Sn(NMe2)4 adsorbed on bare Ir(111), not dissociated, surface concentration 0.98E14 cm-2 by vdW-DF2 (remark: partly dissociated, with a bond stretched by over 18%; at best metastable, as a reacted form is lower in r2SCAN+rVV10) → shortest adsorbate–surface N–Ir distance 2.18 Å